Computed values

Within r2SCAN, Cs₂AuPS₄ [#57] is found to have a magnetization M of 0.0 μB/atom.
A Ti-on-Pb substitution in Pb₂MgO₅ [#63] was studied in the study of a defect (r²SCAN, against HSE06's band edges), where its defect formation energy (DFE) with EF at the center of the band gap, under defect-favoring growth conditions equals 0.47 eV and its defect formation energy at mid-gap on the lowest-energy site under the most favorable growth conditions equals 0.47 eV.
Within r2SCAN, ZrNbGa [#139] is found to have an elongation ratio of the Wulff shape of 1, an equilibrium morphology flatness of 1.196, a relative area of the most exposed facet family in the Wulff construction of 40 %, an average surface energy γ_avg of the Wulff particle of 2.00 J m-2, an E_f of a 5 nm nanoparticle of -0.209 eV/atom and a sphericity of the Wulff shape of 0.93.
Within r2SCAN, ErAgPb [P-62m] is found to have a V/N of 24 Å^3/atom.
W₃B₂ [#65] was studied in PBEsol, where its magnetization M equals 0.0 μB/atom.
Ba₈Ca₇La₈Bi₈ZnO₄₈ [#12] was studied in HSE06, where its heat of formation equals -2.4 eV/atom.
Zn16GeSi7O32 [I-4] was studied in r²SCANh, where its heat of formation equals -2.2 eV/atom.
Within HSEsol, Pb7Al16SbTe32 [I422] is found to have a V/N of 31 Å^3/atom.
Within r2SCAN, Sc₈OsAg₂ [#12] is found to have a magnetization M of 0.0 μB/atom.
Mg₈RuIr₇F₄₈ [#148] was studied in r2SCAN, where its V/N equals 12 Å^3/atom.
Within r2SCAN, ZrNbN₂ [#123] is found to have a bulk modulus of 290 GPa.
GdAuZn₂ [#63] was studied in r2SCAN, where its V/N equals 19 Å^3/atom.
Within band alignment (HSE06, as a correction to r²SCAN+rVV10), the (001) surface of RbCuZrTe3 [P21/m] (remark: about 2.5 eV less on a face of like energy) is found to have a barrier height min(Φe, Φh) from InP at the HSE06 level of -0.61 eV and a HSE06 valence band offset (hole barrier) from InP at the most stable surface of -0.61 eV.
Within r²SCAN+rVV10, Na₃SnSb₃ [#8] is found to have a magnetization M of 0.0 μB/atom.
CsGaP [#71] was studied in HSEsol, where its calculated Eg equals 0.3 eV.
Ba₂ThO₄ [#61] was studied in r2SCAN, where its magnetization M equals 0.0 μB/atom.